{"formula": "CuNa4Br5", "sg": "R3m", "xc": "DFT (r2SCAN)", "formation enthalpy [eV per atom]": -1.5}
{"formula": "PS3F", "sg": "Pc", "case": "+2.4% biaxial strain in the (100) plane", "xc": "PBEsol+D3", "calculated smallest direct gap [eV]": 2.244}